Ni3PdPt2 [P3m1] | PBEsol | V/N 13.0 Å^3/atom
C10H10Br4N2Pt [C2/m] | r2SCAN+D3(BJ) (remark: without LO-TO splitting) | highest optical phonon frequency at Γ 3253 cm^-1
BaGeLi2O4 [I-42m] | PBEsol | lattice parameter a 5.377 Å | unit-cell edge length c 7.083 Å | crystal density 4.667 g/cm3 | avg. NN distance r_NN 1.957 Å
Co2Cu3Pd2 [Imm2], +2% uniaxial strain along [100], other dimensions held | HSEsol | net magnetic moment μ 0.71 μ_B/atom
Ba4I2STe [P-1] | r2SCAN | electronic density of states near the Fermi level (within about 0.4 eV) 0.440 states/eV per atom | energy relative to the P2/m ordering 21.02 meV atom⁻¹
Ag3Cu7 [C2/m] | r2SCAN | crystal density 9.601 g/cm3 | avg. NN distance r_NN 2.607 Å | lattice parameter a 13.56 Å | lattice parameter b 3.750 Å | unit-cell edge length c 5.342 Å | angle β between the conventional lattice vectors a and c 102.0 °
Fe2Ge2U [I4/mmm], +1% uniaxial strain along [001] | PBEsol | lattice parameter a 3.975 Å | unit-cell edge length c 9.565 Å | crystal density 10.88 g/cm3 | avg. NN distance r_NN 2.454 Å | shortest Fe–neighbor distance in the first coordination shell 2.300 Å | d_max from Fe to its first coordination shell 2.300 Å; vs lab value: unstrained Fe2Ge2U (ThCr2Si2 type, I4/mmm): a = 4.024, c = 9.964 Å
GaVZn [P63/mmc], at 6 GPa | OFR2 | V/N 13.3 Å^3/atom
zinc-blende InP [F-43m] | HSE06 | electron band mass 0.08 m_0; vs lab value: electron mass 0.078 m_e (zincblende)
NbMoN2 [R-3m], at 3 GPa | r2SCAN | relative volume change -0.887 %
Br4Li2Mg [Cmmm] | SevenNet-0 (machine-learned potential) | V/N 24.3 Å^3/atom
Ca2GaLi4Zn3 [P-4m2] | LDA (remark: doubtful) | electronic density of states near the Fermi level (within about 0.2 eV) 0.526 states/eV per atom
B4CCl6O [R3m], +4.5% shear strain between [11-20] and [0001] | HSE06+D3 | avg. NN distance r_NN 1.613 Å | shortest C–neighbor distance in the first coordination shell 1.132 Å | d_max from C to its first coordination shell 1.132 Å
pyrochlore Lu2O7V2, spins ferromagnetic | WC (remark: doubtful: it includes the strain energy of another functional's geometry) | E_f -2.93 eV/atom
Ti2Se3Te [P-6m2] | PBEsol+DMFT | largest persistent d-electron local moment in the paramagnet 0.116 μB | highest instantaneous on-site magnetic moment of the d electrons 1.569 μB | quasi-particle mass in units of the bare band mass 1.118
Al2As3Bi3Ga4 [P3m1] | SG4 | V/N 26.9 Å^3/atom
SrNiBr6 [R-3] | PBE0-1/3 | theoretical minimum vertical band gap 2.701 eV
Ag3FrRb2Sb2 [R-3m] | r2SCAN (remark: without LO-TO splitting) | highest optical phonon frequency at Γ 196 cm^-1
GeSSeSn [Pm] | GLLB-SC | theoretical bandgap 1.08 eV
Cs2TaBr4I2 [I4/mmm] | vdW-DF-C09 (remark: doubtful: a missing or small moment may come from starting with too little spin, or none) | electronic density of states near the Fermi level (within about 0.2 eV) 1.087 states/eV per atom
La2PdSb2 [P63/mmc], at 1.5 GPa | WC | electronic density of states near the Fermi level (within about 0.2 eV) 0.227 states/eV per atom
Na2S3Si [Cmc21] | r2SCAN | theoretical minimum vertical band gap 3.676 eV
FePPd [P4/nmm] | PBEsol (remark: doubtful: two programs disagree under PBEsol) | net magnetic moment μ 0.12 μ_B/atom
CdHgPb2Se4 [P3m1] | optPBE-vdW (remark: doubtful) | direction-averaged hole mass m_h (harmonic mean) 0.233 m_0